Computed values

## Nb3N2 in R-3c, No. 167
LDA results
density of states within about 0.2 eV of the Fermi energy: 0.523 states/eV per atom

## CrCo2 in Cmcm, (010) surface, 19.1 Å film
PBEsol results
density of states within about 0.2 eV of the Fermi energy: 1.151 states/eV per atom
spin polarization near the Fermi level: -5.68 %
maximum local spin moment: 1.022 Bohr magnetons

## Mg8AuAl2 in Immm, (001) surface, 21.4 Å film
r²SCAN+rVV10 results
density of states within about 0.2 eV of the Fermi energy: 0.362 states/eV per atom

## Mg2Ir3Sb in P-3m1, No. 164, (10-10) slab, 15.3 Å slab
MS0 results
density of states within about 0.2 eV of the Fermi energy: 0.373 states/eV per atom

## CaPd2NiGa4 in R-3m, (10-10) surface, 3.6 Å film
HSE06 results
density of states within about 0.2 eV of the Fermi energy: 0.484 states/eV per atom

## FeTi2Si2 in C2/m, No. 12, (010) slab, 3.7 Å slab
r²SCAN results
density of states within about 0.2 eV of the Fermi energy: 0.830 states/eV per atom

## Ti4WCo3 in P4/mmm, (110) surface, 8.5 Å film
r²SCAN+rVV10 results
density of states within about 0.2 eV of the Fermi energy: 0.858 states/eV per atom

## FeRhPd in P4/nmm, No. 129, (100) slab, 6.7 Å slab
TM results
density of states within about 0.2 eV of the Fermi energy: 1.047 states/eV per atom
spin polarization near the Fermi level: -17.08 %
maximum local spin moment: 3.129 Bohr magnetons

## FePtCu2 in P4mm, No. 99, (110) slab, 3.8 Å slab
LDA results
density of states within about 0.2 eV of the Fermi energy: 0.826 states/eV per atom
spin polarization near the Fermi level: -53.63 %
maximum local spin moment: 3.056 Bohr magnetons

## MnFeB2 in Amm2
PBEsol results
density of states within about 0.2 eV of the Fermi energy: 0.561 states/eV per atom
mean Fermi speed: 2.919 10⁵ m/s
spin polarization near the Fermi level: -30.18 %
Voigt–Reuss–Hill shear modulus: 182.0 GPa
E_Hill: 452.1 GPa
maximum local spin moment: 1.594 Bohr magnetons

## La2Pd2Te in P4/mbm, No. 127, (100) slab, 7.8 Å slab
r²SCAN results
density of states within about 0.2 eV of the Fermi energy: 0.583 states/eV per atom

## Ti2GaN in R3m
HSE06 results
density of states within about 0.2 eV of the Fermi energy: 0.341 states/eV per atom
mean Fermi speed: 4.702 10⁵ m/s

## CeC2, film, in (110) orientation,, t ≈ 10 Å, outermost Ce atoms replaced with La
r²SCAN results
density of states within about 0.2 eV of the Fermi energy: 0.800 states/eV per atom

## RuIrCo4 in Amm2, No. 38, (010) slab, 3.9 Å slab
LDA results
density of states within about 0.2 eV of the Fermi energy: 1.482 states/eV per atom
spin polarization near the Fermi level: -31.00 %
maximum local spin moment: 1.756 Bohr magnetons

## Ni2SnSb in P-6m2, No. 187, (11-20) slab, 3.9 Å slab
HSE12s results
remark: doubtful
density of states within about 0.2 eV of the Fermi energy: 0.319 states/eV per atom

## Y2ScAg in P4/mmm, No. 123, (110) slab, 7.4 Å slab
PBEsol results
density of states within about 0.2 eV of the Fermi energy: 1.474 states/eV per atom

## Ca3IrIn3Ge2 in P-62m, No. 189, (10-10) slab, 12.6 Å slab
PBEsol results
density of states within about 0.2 eV of the Fermi energy: 0.610 states/eV per atom

## YAgAl in P-6m2, (11-20) surface, 9.1 Å film
HSE12s results
remark: doubtful: the cells may differ in a second way, such as a distortion that only some of them made, so their differences needn't come from the stated change
density of states within about 0.2 eV of the Fermi energy: 0.664 states/eV per atom

## PtSeTe in P21/m
r²SCAN results
density of states within about 0.2 eV of the Fermi energy: 0.311 states/eV per atom

## MgNb2Ir3 in P4/mmm, No. 123, (101) slab, 11.3 Å slab
PBEsol results
density of states within about 0.2 eV of the Fermi energy: 0.680 states/eV per atom

## Ti3FeRh2 in P4/mmm, No. 123
HISS results
density of states within about 0.2 eV of the Fermi energy: 0.353 states/eV per atom

## TiNb2Zn6 in P6/mmm
TM results
density of states within about 0.2 eV of the Fermi energy: 0.540 states/eV per atom

## ZrPtZn2 in F-43m, No. 216, (110) slab, 4.5 Å slab
LDA results
density of states within about 0.2 eV of the Fermi energy: 0.980 states/eV per atom

## CoAg3Cu2 in C2/m, No. 12, (110) slab, 10.3 Å slab
vdW-DF-C09 results
density of states within about 0.2 eV of the Fermi energy: 0.828 states/eV per atom
spin polarization near the Fermi level: -61.65 %
maximum local spin moment: 1.758 Bohr magnetons

## VRu3Ge2 in P4/mmm, No. 123, (101) slab, 11.3 Å slab
PBEsol results
density of states within about 0.2 eV of the Fermi energy: 0.628 states/eV per atom
maximum local spin moment: 0.000 Bohr magnetons

## SrLaAgIn in F-43m, No. 216, (110) slab, 8.2 Å slab
HSEsol+SOC results
remark: doubtful
density of states within about 0.2 eV of the Fermi energy: 0.626 states/eV per atom

## V4WIr5 in P4/mmm, No. 123
HISS results
density of states within about 0.2 eV of the Fermi energy: 0.660 states/eV per atom

## YNiCu, film, in (110) orientation,, ~9 Å thick, indexed on the ordered crystal's axes, outermost Cu replaced by Au
r²SCAN results
density of states within about 0.2 eV of the Fermi energy: 0.626 states/eV per atom

## Pd2Te in I4/mmm, No. 139, (001) slab, 12.3 Å slab
vdW-DF3-opt2 results
density of states within about 0.2 eV of the Fermi energy: 0.559 states/eV per atom

## Ca2Ni2GaC in Immm, No. 71, (100) slab, 8.0 Å slab
TASK results
density of states within about 0.2 eV of the Fermi energy: 0.654 states/eV per atom

## MnNiCu2 in I-4m2, No. 119
r²SCAN+rVV10 results
density of states within about 0.2 eV of the Fermi energy: 0.365 states/eV per atom
mean Fermi speed: 6.358 10⁵ m/s
spin polarization near the Fermi level: -13.44 %
maximum local spin moment: 3.812 Bohr magnetons

## Mg5Zn in R32, No. 155
MS1 results
density of states within about 0.2 eV of the Fermi energy: 0.318 states/eV per atom